DFT results

We ran r2SCAN on r2SCAN+rVV10 geometries on a surface Zr atom (bonded to 6 O, and to O of the adsorbate; 1.3 Å below the adsorbate-free surface's top heavy atom) beside the adsorbed product of the step O-Hf(NMe2)3* + H2O → O-Hf(NMe2)2(OH)* + HNMe2 (earlier: Hf(NMe2)4 binds at O-H and loses NMe2 as HNMe2) on monoclinic ZrO₂(1̄11) hydroxylated to 4.5 bridged OH groups/nm² (adsorbed at an areal density of 0.75/nm²) (remark: the product may have lower forms; less sure, as electrons probably drifted into a level that the hole pulls down) and found that its q_Bader(Zr) with the core hole (hole charge included) is 2.72 e.